Calculated properties

Within r2SCAN, AlCu<sub>4</sub>La<sub>2</sub>Si<sub>3</sub> [P-4m2] is found to have an electrons per atom (filled shells, Al 3p) of 2.3, a band centre from the Fermi level (filled shells, Al 3p) of -3.43 eV, an electrons per atom (filled shells, Si 3p) of 3.2 and a band centre from the Fermi level (filled shells, Si 3p) of -2.99 eV.
Within r2SCAN+rVV10, Ac<sub>2</sub>GeBr<sub>2</sub> [P-3m1] is found to have a hole mass (in the ab plane) of 0.79 m_e and a hole mass (along c) of 40 m_e.